First-principles data

The etch step (*Ge)2(*GeCl)SiCl + HCl(g) → (*Ge)(*GeCl)SiCl2 + *GeH (HCl breaking the Si-Ge back bond; Ge in place of three of the site's Si neighbours) on chlorine-passivated Si(100)-2×1 surface with one chlorine atom on each dimer atom (1.18 nm² surface cell) was studied in r2SCAN+rVV10, where its r(Si–Cl) (newly formed bond, product) equals 2.05 Å and its r(Ge–H) (newly formed bond, product) equals 1.54 Å.
Within r2SCAN+rVV10, the etch step (*CH2)(*O)2SiF + HCl(g) → (*O)2SiClF + *CH3 (HCl breaking the Si-C back bond; CH2 in place of one of the site's O neighbours) on α-cristobalite SiO2(101) with 4.9 ≡Si-OH per nm² (one OH per surface Si bearing it) (1.63 nm² surface cell) is found to have a length of the Si–Cl bond formed in the reaction, in the product geometry of 2.03 Å and a length of the C–H bond formed in the reaction, in the product geometry of 1.09 Å.